Computed values

AlN, Ti_Al-Zn_Al complex, charge +1, spin 1/2, about Cs symmetry, nucleus: N with 3 Al at 1.90 to 1.91 Å and 1 Zn at 2.21 Å, with the most spin / HSE06 / smallest-magnitude principal value of the ¹⁴N hyperfine tensor -12.2 MHz / ¹⁴N A-tensor eigenvalue of intermediate magnitude -12.2 MHz / largest-magnitude principal component of the nitrogen-14 hyperfine interaction 75.2 MHz / core-polarization contribution to the ¹⁴N isotropic hyperfine coupling constant -29.1 MHz
GaN, Ca_Ga-Ge_Ga complex, charge +1, spin 1/2, about C1 symmetry, nucleus: N with 4 Ga at 1.92 to 1.96 Å, 2.88 Å from the atom with the most spin / HSE06 / smallest-magnitude principal value of the ¹⁴N hyperfine tensor 0.71 MHz / ¹⁴N A-tensor eigenvalue of intermediate magnitude 0.72 MHz / largest-magnitude principal component of the nitrogen-14 hyperfine interaction 10.9 MHz / core-polarization contribution to the ¹⁴N isotropic hyperfine coupling constant -3.36 MHz